Simulation summary

HfCp2Me2 adsorbed on amorphous SiO2 with 4.1 F per nm², coverage 0.69 per nm², intact by ωB97M-V//r²SCAN+rVV10 (remark: not checked against measurements; one small patch, and a learned potential made the glass; the surface is metastable, as it has a lower form) => adsorption energy (negative if bound) -0.78 eV
NF3 on 1 ML H-capped Si(111) (one H atop each top Si), coverage 0.87 per nm², intact by HSE06-D3//r²SCAN+rVV10 (remark: not checked against measurements; at best metastable, as a reacted form is lower in r2SCAN+rVV10) => adsorption energy (negative if bound) -0.10 eV